Simulation summary

1. Pt(111) with a quarter monolayer of O: r²SCAN+rVV10 (remark: the program warned about an electronic state; the added element's arrangement is assumed) surface d-band centre of Pt, referenced to the Fermi energy -2.73 eV